DFT results

According to r²SCAN with spin–orbit coupling, BaSrCdBiAs (space group Cmc21, no. 36) has a valence spin splitting of 78 meV, a valence spin splitting coefficient α of 1.6 eV Å, a conduction spin splitting of 76 meV and a conduction spin splitting coefficient α of 1.6 eV Å.

At the r²SCAN with spin–orbit coupling level, C7H5O2Cl (chlorobenzoic acid) (space group P21, no. 4) shows a valence spin splitting of 1 meV and a conduction spin splitting of 0.00 meV.